First-principles data

- CaGaGe (calcium gallium germanide) (No. 62): r²SCAN energy of formation -0.54 eV per atom
- Hf-Ti-In compound Hf2Ti5In5 (No. 12): r²SCAN energy of formation -0.20 eV per atom
- Hf-Ti-Ga compound Hf2TiGa2 (No. 127): r²SCAN energy of formation -0.54 eV per atom
- Sr2Ni4GaGe3 (strontium nickel gallium germanide) (No. 115): r²SCAN energy of formation -0.47 eV per atom
- Sr-Ca-Mg compound SrCa14Mg (No. 123): r²SCAN energy of formation 0.02 eV per atom
- Pb3SBr4 (No. 11): r2SCAN+rVV10 energy of formation -0.96 eV per atom
- CsKSnSeS2 (No. 12): r2SCAN+rVV10 energy of formation -1.12 eV per atom
- CaThP2 (calcium thorium phosphide) (No. 166): r2SCAN+rVV10 energy of formation -1.62 eV per atom
- Sr2CaIrO6 (strontium calcium iridium oxide) (No. 225): r²SCAN energy of formation -2.32 eV per atom
- C21H15BrN2S (No. 2): r2SCAN+rVV10 energy of formation 0.05 eV per atom
- Mg-Pd-Pt compound MgPd2Pt (No. 225): r²SCAN energy of formation -0.42 eV per atom
- Ca2AuGeSi2 (Fmmm): r²SCAN energy of formation -0.68 eV per atom
- C6H4Cl2N2NiO (No. 13): r2SCAN+rVV10 energy of formation -0.14 eV per atom
- Ba2FeHfO6 (barium iron hafnium oxide) (No. 225): r2SCAN+U energy of formation -2.92 eV per atom
- CaGa2TeO6 (No. 15): r²SCAN energy of formation -2.03 eV per atom
- CsMn(CO3)2 (No. 2): r2SCAN+U energy of formation -1.81 eV per atom
- K2Ga2As2O7 (No. 44): r²SCAN energy of formation -1.82 eV per atom
- CaSc3Ni8 (R3m): r²SCAN energy of formation -0.38 eV per atom
- La7SbSe5 (No. 63): r2SCAN+rVV10 energy of formation -1.96 eV per atom
- YSc2Se3 (yttrium scandium selenide) (No. 71): r²SCAN energy of formation -1.86 eV per atom
- Ca-Ni-In compound Ca3Ni2In2 (No. 57): r²SCAN energy of formation -0.35 eV per atom
- Sr6Ga2N (strontium gallium nitride) (No. 14): r²SCAN energy of formation -0.44 eV per atom
- Au-Ga-Bi compound Au4GaBi5 (No. 12): r2SCAN+rVV10 energy of formation 0.04 eV per atom
- Rb2Li2CeO4 (rubidium lithium cerium oxide) (No. 12): r²SCAN energy of formation -2.38 eV per atom